DFT results

When the reaction Ru(dmpd)* + O* → Ru* + CH3C(CH2)CHC(CH3)CH2O* on Ru(0001) (dmpd: 2,4-dimethylpentadienyl) is calculated with harmonic transition-state theory on rev-vdW-DF2 (remark: this method missed its lab check on barriers; the saddle is only one stage's, and another may be higher; DFT didn't follow the whole path; the saddle is mainly another motion than the bond's breaking), the log10 of the forward rate constant in s⁻¹ (200 °C, per site at unit coverages) is -12.9, the log10 of the forward rate constant in s⁻¹ (300 °C, per site at unit coverages) is -8.5, the log10 of the forward rate constant in s⁻¹ (400 °C, per site at unit coverages) is -5.4 and the log10 of the backward rate constant in s⁻¹ (300 °C, per site at unit coverages) is -0.5.
When the reaction H2O* + F* → HF* + OH* on the Mo(321) surface is calculated with harmonic transition-state theory on optB88-vdW//rev-vdW-DF2 (remark: the same calculation in rev-vdW-DF2 missed its lab check on barriers), the log10 of the forward rate constant in s⁻¹ (200 °C, per site at unit coverages) is 6.2, the log10 of the forward rate constant in s⁻¹ (300 °C, per site at unit coverages) is 7.2, the log10 of the forward rate constant in s⁻¹ (400 °C, per site at unit coverages) is 7.9 and the log10 of the backward rate constant in s⁻¹ (300 °C, per site at unit coverages) is 10.4.